the reaction cyclo[CH2CH2CH2CH2CH2]* → cyclo[CH2CH2CH2CH2CH]* + H* on Si-terminated Mo3Si(110) was studied in harmonic transition-state theory on r2SCAN+rVV10//rev-vdW-DF2 (remark: the same calculation in rev-vdW-DF2 missed its lab check on barriers; the barrier may be too low, as DFT didn't follow the whole path), where its log10 of the forward rate constant in s⁻¹ at 200 °C equals 0.5, its log10 of the forward rate constant in s⁻¹ at 300 °C equals 2.4, its log10 of the forward rate constant in s⁻¹ at 400 °C equals 3.7, its base-10 logarithm of the per-site reverse rate constant in s⁻¹ at 300 °C and unit coverages equals 4.0 and its log10 of the reactive uptake coefficient per gas-surface collision at T = 300 °C equals -9.3.
Within r2SCAN + T-matrix and Boltzmann transport, interstitial W in C (Fd-3m) (neutral) (remark: this method missed its lab check) is found to have a concentration of defects at which the phonon thermal conductivity at 300 K falls by 10% of 7.6e+17 cm^-3 and a concentration of defects at which the phonon thermal conductivity at 300 K falls by 50% of 1.1e+19 cm^-3.
Within r²SCAN, layered hexagonal (held flat) ZnO with Sr on 4.17% of the cation sites (stress-free, one quasi-random Zn46Sr2O48 cell) (remark: not checked against measurements) is found to have a relative energy with respect to the wurtzite phase of 126.5 meV per formula unit.
the gas-phase reaction PH2(OSiMe3) → PH + SiMe3(OH) was studied in ωB97M-V//PBE0-D3(BJ) (remark: not checked against measurements; the products need a change of spin), where its one-step enthalpic barrier at 298 K equals 270.3 kJ/mol, its Gibbs free energy of activation at 298 K and 1 bar (one step) equals 270 kJ/mol, its Gibbs free energy of activation at 500 K and 1 bar (one step) equals 269 kJ/mol and its Gibbs free energy of activation at 700 K and 1 bar (one step) equals 268 kJ/mol.
Within r²SCAN, a Zn atom (bonded to 3 O and 1 H; to 4 O without the defect; 1.55 Å from the defect) at an O vacancy holding one H (charge +1; as H on metal; the missing O was bonded to 1 In and 2 Zn; nearest metals Zn at 1.5 Å, Zn at 1.6 Å, In at 2.5 Å, Ga at 2.9 Å and Zn at 3.4 Å) in amorphous InGaZnO$_{4}$ with a low mass density of 5.53 g cm⁻³ (remark: not checked against measurements; a learned potential made the glass; without the cell's charged background, about 0.2 eV higher per unit of positive charge; with the core hole its sign may differ) is found to have a Zn 1s binding energy shift in the initial-state approximation, relative to the Zn mean in the pristine film of 0.28 eV and an initial-state Zn 1s core-level binding energy shift relative to the same atom in the defect-free structure of 0.29 eV.
Within harmonic transition-state theory on optB88-vdW//rev-vdW-DF2, the loss of one H atom from adsorbed CH$_{3}$CH to the Cu(111) surface, leaving CH$_{3}$C* and H* (remark: the same calculation in rev-vdW-DF2 missed its lab check on barriers) is found to have a log10 of the forward rate constant in s⁻¹ at 200 °C of 5.5, a log10 of the forward rate constant in s⁻¹ at 300 °C of 6.8, a log10 of the forward rate constant in s⁻¹ at 400 °C of 7.7 and a base-10 logarithm of the per-site reverse rate constant in s⁻¹ at 300 °C and unit coverages of 7.8.
the TaI$_{4}$ + HI abstraction channel of the gas-phase H + TaI$_{5}$ reaction was studied in ωB97X-D3(BJ), where its q$_{Hirshfeld}$(Ta) in product 1 equals 0.28 e, its length of the newly formed H–I bond in the second product equals 1.61 angstrom and its second-product Mayer bond order for the newly created H–I bond equals 0.99.
Within HSE06 on r2SCAN+rVV10 geometries, La-doped wurtzite AlN with La on 33.3% of cation sites ((0001)-oriented film at 0% biaxial strain, single Al$_{32}$La$_{16}$N$_{48}$ special quasirandom structure) (remark: this method missed its lab check) is found to have a calculated band gap (counting any defect levels) of 2.90 eV.
Within r²SCAN, antisite molybdenum on the silicon sublattice in Mo$_{5}$Si$_{3}$ (I4/mcm, No. 140) (site symmetry 422, multiplicity 4) is found to have a ΔV$_{rel}$, 128-site supercell of 7.1 Å³ and a Bader charge on the Mo antisite of -0.03 e.
Within HSE06 ΔSCF on r2SCAN geometries, an O atom (neighbours Ga at 1.82 Å (which has 4 O), Ga at 1.89 Å (4 O), Ga at 2.11 Å (5 O); 2.31 Å from the defect) at an O vacancy (charge +2; the missing O was bonded to 4 Ga; nearest metals Ga at 2.1 Å, Ga at 2.2 Å, Ga at 2.3 Å, Ga at 2.4 Å and Ga at 3.3 Å) in am-Ga$_{2}$O$_{3}$ (remark: not checked against measurements; a learned potential made the glass; without the cell's charged background, about 0.2 eV higher per unit of positive charge) is found to have a ΔE$_{B}$(O 1s) with respect to the pristine-film O average of 0.49 eV.
Mg-doped polar orthorhombic ZrO$_{2}$ (Pca2₁) with Mg on 3.12% of cation sites and charge-compensating vacancies on 1.56% of O sites (biaxially strained (-2%) (001) film, one Zr$_{31}$MgO$_{63}$ special quasi-random supercell, monodomain state, direction 1 the long axis and direction 3 the polar axis, with P measured from fluorite) was studied in r²SCAN (remark: not checked against measurements), where its e31 equals -0.73 C/m², its e32 equals -1.87 C/m², its e15 equals -0.06 C/m² and its e24 equals 0.85 C/m².
A C atom (in C4H10Al; bonded to 3 H and C; one of 2 alike) of reacted AlEt3 (split into C4H10Al (on Ge) and C2H5 (on Si)) on Si$_{0.5}$Ge$_{0.5}$(100)-p(2×2) (clean, asymmetric-dimer model) (surface coverage 0.82 nm⁻²) was studied in r2SCAN ΔSCF on r2SCAN+rVV10 geometries (remark: its lab check passed, but had no case like this; one random arrangement of the alloy; other products may be lower), where its C 1s core-electron binding energy (CEBE) from the adsorbate-free substrate's vacuum level on a scale anchored to one measured line equals 289.42 eV.
Within RPBE, ordered Sb-for-As substitution (1 per 4 As sites) in GaAs (F$\bar{4}$3m, No. 216) (Ga$_{4}$As$_{3}$Sb (P$\bar{4}$3m), uncharged cell, pure shear stress on (111) along [11$\bar{2}$], other stresses zero) (remark: not checked against measurements; earlier instabilities weren't tested) is found to have a τ$_{ideal}$ (true shear stress, first peak) of 4.55 GPa, an engineering shear strain γ at the ideal shear strength of 28 % and a solute-induced relative change in the ideal shear strength (ISS) of the host of -14.2 %.
The band of the O-H stretch of hydrogen-bonded OH bonded to Si (the higher in wavenumber of 2 such; one mode per cell) on amorphous Si$_{2}$N$_{2}$O with surface NH$_{2}$ (1.7 nm⁻²), OH (3.4 nm⁻²) and NH (3.4 nm⁻²) (simulation cell of 1.2 nm²) was studied in rev-vdW-DF2 (remark: not checked against measurements; one small patch, and a learned potential made the glass), where its integrated IR absorption intensity per cell, polarised along the surface normal equals 11 km/mol.
Within PBEsol, antipolar orthorhombic (Pbca) ZrO2 with Ge on 6.25% of the cation sites (clamped to the polar phase's (111) plane at -3% biaxial strain, in its own lowest orientation, one quasi-random Zr30Ge2O64 cell) (remark: not checked against measurements) is found to have a short lattice constant of the pseudocubic cell of 4.966 angstrom, an intermediate-length cell edge in the pseudocubic setting of 5.011 angstrom and a max(a$_{pc}$, b$_{pc}$, c$_{pc}$) of 5.188 angstrom.
Within ωB97M-V//ωB97X-D3(BJ), the gas-phase dissociative ionization e⁻ + iPr-fmd → (CH3)2CHNCH + NiPr⁺ (rearranged) + 2 e⁻ (parent molecule: the neutral radical of the N,N'-diisopropylformamidinato ligand) (remark: not checked against measurements) is found to have a thermodynamic threshold energy at 0 K of 10.04 eV.
Al–Cl scission in adsorbed Al(CH$_{3}$CH(CH$_{2}$)CH$_{3}$)3Cl yielding surface-bound Al(CH$_{3}$CH(CH$_{2}$)CH$_{3}$)3 and Cl fragments on Al/Ni-terminated NiAl(110) was studied in harmonic transition-state theory on rev-vdW-DF2 (remark: this method missed its lab check on barriers), where its log10 of the forward rate constant in s⁻¹ at 200 °C equals 8.6, its log10 of the forward rate constant in s⁻¹ at 300 °C equals 9.5, its log10 of the forward rate constant in s⁻¹ at 400 °C equals 10.1 and its base-10 logarithm of the per-site reverse rate constant in s⁻¹ at 300 °C and unit coverages equals 8.2.
Li8Pb3 (R-3m) (r2SCAN structure) was studied in HSE06 + Boltzmann transport with a constant mean free path (remark: not checked against measurements), where its three-axis-averaged transverse orbital Δρ/ρ(0) at Bℓ = 100 T nm (ℓ the mean free path) equals 1.5 %, its three-axis-averaged transverse orbital Δρ/ρ(0) at Bℓ = 1000 T nm (ℓ the mean free path) equals 50 %, its three-axis-averaged longitudinal orbital magnetoresistance at Bλ = 100 T·nm equals 0.67 % and its three-axis-averaged longitudinal orbital magnetoresistance at Bλ = 1000 T·nm equals 25 %.
The reaction APTES → Si(OEt)2(C3H8N)* + OEt* (with further changes of bonds; APTES = (3-aminopropyl)triethoxysilane) on a-HfO$_{2}$ with a surface OH coverage of 6.7 per nm² (10 Pa gas pressure, 1.19 nm² cell) was studied in transition-state theory on ωB97M-V//r2SCAN+rVV10 (remark: r2SCAN+rVV10 missed its lab check on sticking probabilities; a lower path may exist; one patch of a glass that a learned potential made), where its log10[k(250 °C)/s⁻¹] for the adsorbed precursor state reacting equals 2.9.
A surface O atom (bonded to 2 Si; 1.8 Å below the surface's top heavy atom; one of 7 alike) of α-quartz SiO2(0001) with 9.7 F per nm² was studied in r2SCAN ΔSCF on r2SCAN+rVV10 geometries (remark: its lab check passed, but had no case like this), where its vacuum-referenced O 1s core-level binding energy calibrated against one experimental peak equals 539.28 eV, its ΔBE(O 1s) vs. the substrate peak equals 0.28 eV, its O 1s core-level shift excluding final-state screening, relative to the same line of the substrate equals -0.03 eV and its O 1s XPS shift due to final-state effects, measured from the substrate's own peak equals 0.31 eV.
Within r2SCAN+rVV10, BCl3 adsorbed on bare Ru(0001) (coverage 0.99 per nm², intact) (remark: at best metastable, as a reacted form is lower in r2SCAN+rVV10) is found to have a surface distortion energy of 0.21 eV, a molecular deformation energy on adsorption of 2.36 eV, an adsorbate-slab interaction energy, excluding deformation energies of -4.54 eV, a non-local van der Waals contribution to the adsorption energy of -0.58 eV, a zero-point vibrational energy difference upon adsorption of -0.02 eV and a top harmonic vibrational wavenumber of the adsorbate of 531 cm-1.
Within B3LYP-D4/C-PCM, the second transition state in the aqueous cleavage of the Si-O bond of Si(OSiH3)2(SiH3)-OSiH3 (a cluster model of silicon's native oxide) by water (3 further explicit waters, in pure water, associative path; at this point: Si-O breaks and H transfer) is found to have a d(Si–O) for the bond to the leaving group of 1.947 angstrom and an imag. freq. (abs. value) of 463 cm-1.
Within LAK, the N site occupied by O in a stack of amorphous Ta$_{2}$O$_{5}$ between two TiN(001) contacts with an extra 5.2 O per nm² (electrode surface layer at interface 1, local coordination 5×Ti, areal concentration 8.6×10¹³ cm⁻²) (remark: one site in one model; not checked against measurements) is found to have an E^f at E$_{F}$ of the metal electrode, vs. O$_{2}$ and N$_{2}$ molecules of -2.65 eV.
Within r2SCAN+rVV10, SnCl$_{4}$-adsorbed hydroxylated α-Al$_{2}$O$_{3}$ (0001) surface, 15.3 bridging OH groups/nm² (coverage 0.73 × 10¹⁴ cm⁻², molecular state) (remark: a bond of the surface opens) is found to have a total Bader charge summed over the adsorbate atoms, net of nuclear charge of -0.13 e and a vacuum energy level shift on adsorption of 1.21 eV.